Calculations on FeSn(BO₃)₂ (P1̄) (T = 300 K) with r2SCAN+U yield a phonon thermal conductivity of 13 W/(m·K), a kL (no isotope scattering) of 14 W/(m·K), a lattice thermal conductivity at a grain size of 100 nm of 8.1 W/(m·K), a phononic thermal diffusivity of 5.0 mm²/s, a CV/V of 2.63 MJ/(m³ K) and a mode-heat-capacity-weighted average anharmonic linewidth as a percentage of frequency of 1.0.
Calculations on CaNiGa₂ (Cmcm) with DFT (r2SCAN) yield a ⟨v_F²⟩^(1/2) of 0.63 ×10⁶ m/s, a logarithmic average phonon frequency ω_log of 14 meV, an Allen–Dynes root-mean-square phonon frequency ω2 of 17 meV, a product λ⟨ω²⟩ of electron-phonon coupling strength and mean-square phonon energy of 110 meV², a λ-weighted median phonon energy of 15 meV and an energy of the highest-frequency phonon mode of 30 meV.
With r2SCAN with spin–orbit coupling, we obtain for holes in weberite calcium pyroantimonate a 300 K Seebeck coefficient when doped to 1e+18 carriers per cubic centimeter of 672 μV K⁻¹, a 300 K Seebeck coefficient when doped to 1e+19 carriers per cubic centimeter of 474 μV K⁻¹, a 300 K Seebeck coefficient when doped to 1e+20 carriers per cubic centimeter of 281 μV K⁻¹ and a 300 K Seebeck coefficient when doped to 1e+21 carriers per cubic centimeter of 110 μV K⁻¹.
Calculations on TmCrTeO₆ (P3̄1c) with r2SCAN+U (remark: 4f levels left out) yield a calculated minimum direct band gap of 3.37 eV and a calculated band gap in the presence of spin-orbit coupling of 3.18 eV.